DFT results

At the r²SCAN with HSE06 band edges level, the point defect V(Ti) in MgAl2TiO6 (No. 146) (in the growth that favours it most) shows a midgap formation energy of 5.45 eV.

At the HSE06 level, the (110) surface of c-Zr3N4 (terminated by a half-occupied layer of Zr over ZrN, from the bulk band edges) shows an ionization potential of 3.2 eV.

According to r2SCAN, the (01-12) surface of Ta6Zn7 (No. 166) (terminated by TaZn2 over Ta) has an isotropic surface stress f (tensile positive) of 1.9 N/m.

According to r2SCAN, a random alloy of AgIn0.233Rh0.767O2 (R-3m) has an E_form of -0.8 eV per atom.